formula  system  theory  result  experiment
3R-gallium(II) selenide  sheet, layer count 2  DFT-PBE  IP 5.50 eV  GaSe (phase not stated): ionisation energy = 5.4 eV
Bi3SbTe6  neutral Sb-on-Bi antisite (site 1 of 3) in a sheet, 20-atom cell  DFT (LDA)  E_vac − E_CBM 4.82 eV  -